First-principles data

crystal & symmetry & system & method & remark & calculated Eg^dir [eV] \\
\hline
orthorhombic ordered InP0.5As0.5 & Pca2_1 & - & HSE06 hybrid DFT & doubtful: the gap is so narrow that the bands may be crossed or inverted & 0.169 \\
monoclinic Ag2AuGaF6 & C2/m & - & HSE06 hybrid DFT & - & 3.118 \\
CdZnS2 & Pmn21 & (100) surface, 7.9 Å film & vdW-DF-C09 & - & 2.321 \\
Cs2PtF6 & P-3m1 & (10-10) surface, 10.7 Å film & r2SCAN meta-GGA & - & 3.119 \\